We ran DFT (r2SCAN) on substitutional tin (Sn_Ga) with additional hydrogen near the a-HfO2/a-InGa3Zn2O8 heterointerface (2.6 angstroms inside the InGa3Zn2O8 (amorphous) from interface 1) (remark: one site in one model; shallow levels aren't counted; includes a wider rearrangement of the stack) and found that its charge state stable throughout the band gap of amorphous InGa3Zn2O8 is 2 e.